DFT results

We ran HSE06 hybrid DFT on a (100) film of GaPd2Mn (about 8 Å thick ({110} on the underlying tetragonal axes)) and found that its work function Φ is 4.29 eV.
When a neutral Zn vacancy (V_{Zn}) (next to 3 S and 1 Se) in Zn3Mg2S4Se (Cm) (30-atom cell, from the pure elements) is calculated with r2SCAN meta-GGA, the E_form is 4.49 eV.
When BiCuCa (P4/nmm) is calculated with TM (remark: doubtful: it includes the strain energy of another functional's geometry), the formation energy is -0.46 eV/atom.
When ZnCdO2 (Pna2_1) is calculated with DFT (PBEsol), the formation energy is -1.24 eV/atom.
We ran DFT (PBEsol) on Al2Co3W(1 0 1) (P4/mmm) (7.9 Å film) and found that its near-Fermi-level density of states (DOS, window half-width ≈ 0.2 eV) is 0.813 states/eV per atom.
We ran HSE06 hybrid DFT on Pd2Ti3(1 1 0) (P4/mmm) (6.0 Å film) (remark: doubtful: it includes the strain energy of another functional's geometry) and found that its surface energy γ is 1.70 J/m².
When As substituting for P (As_{P}) (site 2 of 3) in AuPd3La2P4 (C222) (1 in 12) is calculated with HSE06 hybrid DFT, the near-Fermi-level density of states (DOS, window half-width ≈ 0.4 eV) is 0.267 states/eV per atom.
When Cd substituting for Sb (Cd_{Sb}) (4-fold site) in Pd4Sr2PSb3 (P-4m2) (1 in 12) is calculated with DFT (PBEsol), the substitutional energy is 0.83 eV.